orthorhombic ErCsSiS$_4$ (P2$_1$2$_1$2$_1$) by HSEsol -> heat of formation -1.62 eV/atom
Hf2CuGe4 (Cmcm) by r2SCAN+rVV10 -> heat of formation -0.49 eV/atom
monoclinic AgZnInSe$_3$ (silver zinc indium selenide) (Cm) by DFT-r2SCAN -> heat of formation -0.62 eV/atom
MgBe2Se3 (Cc) by r2SCAN+rVV10 -> heat of formation -1.06 eV/atom
orthorhombic Bi$_2$SiO$_5$ (Cmc2$_1$) by r2SCAN+rVV10 -> heat of formation -2.05 eV/atom
tetragonal Nd$_3$Te$_4$ (neodymium telluride) (I4/mmm) by DFT-r2SCAN -> heat of formation -1.70 eV/atom
trigonal Sb$_2$S (P$\bar{3}$m1) by r2SCAN+D4 -> heat of formation -0.11 eV/atom
tetragonal Ba$_2$LuCuO$_4$ (barium lutetium copper oxide) (P4/mmm) by DFT-r2SCAN -> heat of formation -2.73 eV/atom
hexagonal TiCu$_5$ intermetallic (P$\bar{6}$2m) by DFT-r2SCAN -> heat of formation -0.03 eV/atom
rhombohedral ZnHgTeSe (R3m) by r2SCAN+rVV10 -> heat of formation -0.41 eV/atom
hexagonal BaPd$_3$Sn$_2$ intermetallic (P6mm) by DFT-r2SCAN -> heat of formation -0.66 eV/atom
monoclinic Ti$_4$CuO$_2$ (titanium copper oxide) (P2$_1$/m), nonmagnetic calculation by DFT-r2SCAN -> heat of formation -1.58 eV/atom
Ba4SI3 (P2/c) by DFT-r2SCAN -> heat of formation -1.76 eV/atom
orthorhombic Sc$_3$VO$_6$ (scandium vanadium oxide) (Ibca) by r2SCAN+U -> heat of formation -3.58 eV/atom
monoclinic YTlP$_2$Se$_6$ (P2$_1$) by DFT-r2SCAN -> heat of formation -0.77 eV/atom
tetragonal Ba$_3$Mo$_2$O$_7$ (barium molybdenum oxide) (I4/mmm) by r2SCAN+U -> heat of formation -2.69 eV/atom
tetragonal InTe (I4/mcm) by r2SCAN+rVV10 -> heat of formation -0.37 eV/atom [lab value: formation enthalpy = -17.2 kcal/mol (298 K)]
rhombohedral CoTi$_3$S$_6$ (cobalt titanium sulfide) (R$\bar{3}$) by DFT-r2SCAN -> heat of formation -1.41 eV/atom
rhombohedral Sr$_4$IrO$_6$ (strontium iridium oxide) (R$\bar{3}$c) by DFT-r2SCAN -> heat of formation -2.51 eV/atom
orthorhombic SmCrB$_4$ (samarium chromium boride) (Pbam), nonmagnetic calculation by DFT-r2SCAN -> heat of formation -0.59 eV/atom
rhombohedral Sc$_3$CrO$_6$ (scandium chromium oxide) (R$\bar{3}$) by r2SCAN+U -> heat of formation -3.56 eV/atom
monoclinic BiAlB$_2$O$_6$ (C2) by DFT-r2SCAN -> heat of formation -2.46 eV/atom
triclinic CuGeF$_6$ (P$\bar{1}$) by DFT-r2SCAN -> heat of formation -2.34 eV/atom
tetragonal Ti$_4$ZnIn$_3$ intermetallic (P4/mmm), nonmagnetic calculation by DFT-r2SCAN -> heat of formation -0.24 eV/atom
tetragonal CuMg$_2$GaS$_4$ (copper magnesium gallium sulfide) (I$\bar{4}$2m) by B3LYP -> heat of formation -1.25 eV/atom
orthorhombic Sr$_5$Bi$_2$Sb$_2$ (strontium bismuth antimonide) (Cmce) by DFT-r2SCAN -> heat of formation -1.16 eV/atom
delafossite AlAuO$_2$ (R$\bar{3}$m) by DFT-r2SCAN -> heat of formation -2.08 eV/atom
layered hexagonal MoMgN$_2$ by DFT-HSE06 -> heat of formation -0.94 eV/atom
tetragonal Sc$_2$Zn$_3$ intermetallic (I4/mmm) by DFT-r2SCAN -> heat of formation -0.30 eV/atom
Y3Rh4Hg (R-3m) by DFT-PBEsol -> heat of formation -0.68 eV/atom
monoclinic BaTeSe$_2$ (Pm) by DFT-r2SCAN -> heat of formation -1.21 eV/atom
monoclinic Sc$_2$V$_3$O$_8$ (scandium vanadium oxide) (C2) by DFT-r2SCAN -> heat of formation -3.01 eV/atom